Simulation summary

With HSE, we obtain for RhNiZnGa (space group F-43m) (+3.6% biaxial strain in the (110) plane, other dimensions held) a calculated electronic band gap of 0.00 eV. Calculations on Ti₃B₂O (space group C2/m, monoclinic) with HSE12s yield a calculated electronic band gap of 0.00 eV. With MS2, we obtain for Pb₅BaO₆ (space group C2/m, monoclinic) a calculated electronic band gap of 0.64 eV. Calculations on chalcopyrite zinc tin nitride (space group I4̄2d, tetragonal) with B3PW91 yield a calculated electronic band gap of 1.45 eV. With HSE, we obtain for Ni₃Co₆NbTi₂ (space group R3m, rhombohedral) (-1% biaxial strain in the (11-20) plane) a calculated electronic band gap of 0.00 eV. Calculations on ZnCdMg₂S₄ (space group Cm, monoclinic) (at 3 GPa) with ωB97X yield a calculated electronic band gap of 8.08 eV. Calculations on C₉H₅N (space group P1̄, triclinic) (at 3 GPa) with MGGAC yield a calculated electronic band gap of 3.22 eV. With HSEsol, we obtain for TiZr₂S₆ (space group P3̄1m, trigonal) a calculated electronic band gap of 1.25 eV.